Computed values

An O atom (bonded to 1 Ga and 3 Zn; 3.59 Å from the defect) at an O vacancy holding two H (charge +2; as one H on metal and a hydroxyl; the missing O was bonded to 2 In, 1 Ga and 1 Zn; nearest metals Ga at 1.7 Å, Zn at 2.2 Å, In at 2.3 Å, In at 2.3 Å and In at 3.7 Å) in a-InGaZnO4 obtained at a quenching rate of 270 K ps⁻¹ was studied in r2SCAN (remark: not checked against measurements; a learned potential made the glass; without the cell's charged background, about 0.2 eV higher per unit of positive charge; with the core hole its sign may differ), where its initial-state chemical shift of the O 1s binding energy from its mean in the defect-free film equals 0.32 eV and its initial-state O 1s core-level binding energy shift relative to the same atom in the defect-free structure equals 0.21 eV.